Simulation summary

| crystal | space group | method | result |
|---|---|---|---|
| rhombohedral AgGe2SbTe4 | No. 160 | r²SCAN+rVV10 | modulus of elasticity in shear 17 GPa; elastic modulus 45 GPa |
| Ca2Lu3Zn2N5 | I4/mmm | r²SCAN, from the optical spectrum | free-carrier plasma energy 3.21 eV |